At the r2SCAN+rVV10 level, Ge₁₅Si₈ in Pm3̄n shows a bulk elastic modulus of 70 GPa.
At the DFT (r2SCAN) level, Fe2Pd7 in C2/m shows an atomic volume of 14 A^3/atom.